compound & symmetry & system & theory & cell length a [Å] & c [Å] & ⟨d_NN⟩ (dopant site, 3-fold coordination) [Å] & lattice volume change on a per-atom basis [%] \\
\hline
Ge2MgO6Zn & R3, no. 146 & N_{O} center (3-fold site), site fraction 1/24 & r2SCAN meta-GGA & 4.962 & 13.85 & 1.973 & 0.581 \\